Calculated properties

We ran PBEsol+U+SOC on the (001) surface of Ba2VO4 (space group I4/mmm) (19.9 Å film) and found that its E<sub>vac</sub> − E<sub>VBM</sub> is 1.96 eV.
We ran SCAN+rVV10 on neutral H at an interstitial site in La<sub>2</sub>Ir (space group P-3m1) (27 atoms/cell) and found that its D(E) averaged from about 0.4 eV below to about 0.4 eV above E<sub>F</sub> is 0.714 states/eV per atom.
When a sheet of Ge2STe (space group Pmc21) (2 layers) is calculated with rSCAN (remark: doubtful), the effective mass of electrons is 0.51 m0.
When Hf<sub>2</sub>TiSnS<sub>6</sub>Se<sub>2</sub> (space group Cm) is calculated with rev-vdW-DF2, the D(E) averaged from about 0.4 eV below to about 0.4 eV above E<sub>F</sub> is 0.205 states/eV per atom and the alloy formation enthalpy from the Pm parent compounds HfTiS<sub>3</sub>Se and HfSnS<sub>3</sub>Se is 16.53 meV/atom.
We ran BEEF-vdW on Ti4C2SSe (space group P-6m2) (remark: doubtful: it includes the strain energy of another functional's geometry) and found that its E<sub>form</sub> is -1.17 eV per atom.
We ran DFT (PBEsol) on Cd at the Ag position (site 1 of 3) in Ti<sub>2</sub>Co<sub>5</sub>Ag<sub>3</sub> (space group P3m1) (11.1% Cd-doped) and found that its unit-cell parameter a is 2.657 angstrom, its cell parameter along the c axis is 22.16 angstrom, its average distance from the dopant site to its 12 nearest neighbors is 2.710 angstrom and its atomic volume change ΔΩ/Ω<sub>0</sub> is 0.521 %.
We ran HSE06 hybrid DFT on Sn at the Ga position in AuGaS<sub>2</sub> (space group Cc) (site fraction 1/8) and found that its unit-cell parameter a is 8.666 angstrom, its lattice constant b is 8.805 angstrom, its cell parameter along the c axis is 6.480 angstrom, its average distance from the dopant site to its 4 nearest neighbors is 2.611 angstrom and its atomic volume change ΔΩ/Ω<sub>0</sub> is 3.216 %.
When the (1 0 0) surface of InGaSSe (space group Pmn2<sub>1</sub>) (7.8 Å thick film) is calculated with HSE06 hybrid DFT, the E<sub>vac</sub> − E<sub>VBM</sub> is 5.95 eV.
Measurements on bulk Cu2CdSiS4 (orthorhombic, Pmn21) find a band gap of 2.45 eV. We ran HISS on the (1 0 0) surface of Cu<sub>2</sub>CdSiS<sub>4</sub> (space group I-42m) (8.1 Å thick film) and found that its computed minimum vertical band gap is 1.879 eV.
When a neutral As vacancy in KNa2AsS4 (space group I-42m) (32-atom cell) is calculated with DD-PBE0, the computed largest gap near E<sub>F</sub> is 1.424 eV, the computed HOMO-LUMO energy gap ΔE<sub>HL</sub> is 0.000 eV, the net spin magnetization integrated over the cell is 1 μ_B and the maximum atom-resolved spin moment is 0.147 μ_B.
When the (1 0 0) surface of K<sub>2</sub>PdS<sub>2</sub> (space group Immm) (5.4 Å thick film) is calculated with r2SCAN+D3(BJ), the computed bandgap is 0.00 eV.
We ran optB88-vdW on the (11-20) surface of YRhAl<sub>4</sub>Ge<sub>2</sub> (space group R-3m) (8.2 Å thick film) and found that its work function φ is 4.24 eV.
We ran DFT (PBEsol) on the (1 0 0) surface of SrTaIr<sub>2</sub>Al (space group I-4m2) (6.3 Å thick film) and found that its surface energy per unit area is 1.66 J m⁻².
When a neutral Rb vacancy in Rb<sub>2</sub>PtH<sub>4</sub> (space group P4<sub>2</sub>/mnm) (56 atoms/cell) is calculated with r2SCAN meta-GGA, the average outward movement of the atoms coordinating the defect site is 0.124 angstrom and the largest host-atom relaxation distance is 0.165 angstrom.
When As at the N position (site 3 of 4) in Ga<sub>2</sub>Al<sub>3</sub>N<sub>4</sub>P (space group R3m) (site fraction 1/12) is calculated with HSE06 hybrid DFT (remark: doubtful: it includes the strain energy of another functional's geometry), the energy of substitution is 2.16 eV.
We ran HSE12s on the (1 0 0) surface of RbBaBr<sub>3</sub> (space group Pmmn) (4.9 Å thick film) and found that its computed bandgap is 5.19 eV.
We ran SevenNet-0 (machine-learned potential) on InGeO3 (space group P-31m) and found that its E<sub>form</sub> is -1.49 eV per atom.
We ran HSE06 hybrid DFT on Sb at the Sc position in orthorhombic perovskite YScO<sub>3</sub> (site fraction 1/8) and found that its unit-cell parameter a is 5.726 angstrom, its lattice constant b is 8.017 angstrom, its cell parameter along the c axis is 5.437 angstrom, its average distance from the dopant site to its 6 nearest neighbors is 2.241 angstrom and its atomic volume change ΔΩ/Ω<sub>0</sub> is 2.326 %.
We ran r2SCAN meta-GGA on MgSn3O4 (space group C2/m) (remark: doubtful: it includes the strain energy of another functional's geometry) and found that its E<sub>form</sub> is -1.70 eV per atom.
We ran SCAN+rVV10 on the (11-20) surface of Li<sub>2</sub>Ba<sub>2</sub>PSb (space group P-6m2) (7.0 Å thick film) and found that its electron affinity (EA) is 2.27 eV.
When the (100) surface of SrMg2Zn2 (space group I4/mmm) (13.3 Å film) is calculated with optB88-vdW (remark: doubtful: it includes the strain energy of another functional's geometry), the surface energy per unit area is 0.81 J m⁻².
When ScZr<sub>2</sub>Al (space group P4/mmm) is calculated with SevenNet-0 (machine-learned potential) (remark: doubtful: it relaxed to a cell whose proportions differ from the given one's by over 8%), the elastic stiffness coefficient c<sub>44</sub> is 19.80 GPa and the polycrystalline Poisson's ratio ν (Hill average) is 0.418.
We ran r2SCAN meta-GGA on neutral H at an interstitial site in Pb<sub>2</sub>AsI (space group R3m) (28-atom supercell, referenced to the pure elements) and found that its defect formation energy is 0.65 eV.
We ran rVV10 on Ca<sub>6</sub>S<sub>2</sub>OCl<sub>6</sub> (space group P-31m) and found that its effective mass of electrons is 0.76 m0.